{"formula": "silicon", "case": "In-Co pair (In_{Si}–Coᵢ), charge 0, spin 1, about C3v symmetry, nucleus: Si with 4 Si at 2.35 to 2.36 Å, 4.51 Å from the atom with the most spin, mean of 3 alike", "xc": "PBEsol on HSE06 geometries", "Voronoi spin population of the atom [electrons]": 0.006}
{"formula": "4H-SiC (P63mc) with Tl on 1.56% of the C sites (7.6×10²⁰ cm⁻³)", "case": "periodic array of neutral dopants, site beside 4 Si (hexagonal), at the undoped r2SCAN lattice, site symmetry 3m, no spin-orbit coupling", "xc": "LAK on r2SCAN geometries", "remark": "not checked against measurements; another form is close in energy, and other methods may prefer it", "energy shift of the top of the valence band on doping, with the cores of the host atoms lined up [eV]": -0.113, "VBM spectral weight [%]": 86, "Tl-projected weight of the valence-band edge [%]": 0.6, "valence band edge spin splitting (minority minus majority) [eV]": 0.012, "energy shift of the bottom of the conduction band on doping, with the cores of the host atoms lined up [eV]": -0.006, "spectral weight retained by the conduction band edge [%]": 93}
{"formula": "Ru(0001), with a quarter layer of O in hcp hollows (2×2)", "case": "O atom (in a molecule with no bond to the surface; bonded to C and Si) of intact adsorbed SiMe3(OEt), coverage 0.99 per nm²", "xc": "r2SCAN ΔSCF on r2SCAN+rVV10 geometries", "remark": "its lab check passed, but had no case like this", "O 1s core-level binding energy (CLBE, Fermi-level reference, aligned to one measured peak) [eV]": 531.75}
{"formula": "monoclinic HfO2", "sg": "P21/c", "case": "Ti on Hf's site next to interstitial F, charge -2, spin 1/2, about C1 symmetry, nucleus: Hf with 7 O at 2.01 to 2.32 Å, 3.72 Å from the atom with the most spin", "xc": "HSE06", "remark": "hardly checked against measurements for such a metal; the isotropic part lacks core polarization", "hafnium-177 hyperfine interaction tensor eigenvalue closest to zero [MHz]": 7.85, "hafnium-177 hyperfine interaction tensor eigenvalue with the middle absolute value [MHz]": 8.07, "principal component of A(¹⁷⁷Hf) with the largest absolute value [MHz]": 9.41}
{"formula": "h-BN", "sg": "P63/mmc", "case": "O on N's site next to O on N's site, at the measured lattice, charge +1, spin 1/2, about Cs symmetry", "xc": "HSE06", "total spin population on the B atoms [electrons]": 0.79, "total spin population on the N atoms [electrons]": 0.11, "total spin population on the O atoms [electrons]": 0.10}
{"formula": "baddeleyite (zirconia)", "case": "La-vacancy pair (La_{Zr}–V_{O}), charge -2, spin 1/2, on the O site with 3 Zr at a mean 2.09 Å, about C1 symmetry, nucleus: Zr with 6 O at 2.16 to 2.46 Å, with the most spin", "xc": "DD-PBE0 on HSE06 geometries", "remark": "not checked against measurements", "⁹¹Zr nuclear quadrupole coupling constant (NQCC) [MHz]": -35.6}
{"formula": "amorphous mixed oxide of indium, gallium and zinc in the atomic proportions 3:2:1", "case": "Ga atom (neighbours O at 1.84, 1.84 and 1.95 Å; H at 1.60 Å; nearest metal Zn at 2.83 Å; 1.6 Å from the defect) at an O vacancy holding one H (charge +1; as H on metal; the missing O was bonded to 1 In, 1 Ga and 2 Zn; nearest metals Ga at 1.9 Å, Zn at 2.3 Å, In at 2.5 Å, Zn at 2.6 Å and Ga at 3.2 Å)", "xc": "LAK on r2SCAN geometries", "remark": "such values missed their lab check; a learned potential made the glass; includes a lasting rearrangement of the glass", "C_Q(⁷¹Ga) [MHz]": -20.7, "η (EFG)": 0.84}
{"formula": "diffusion of the pair of substitutional Ru and a vacancy on Ni sites along the (011) twin boundary in MnP-type NiSi", "xc": "GGA-PBEsol", "remark": "not checked against measurements", "energy of the defect at the boundary minus that of the same defect in bulk NiSi [eV]": -0.32}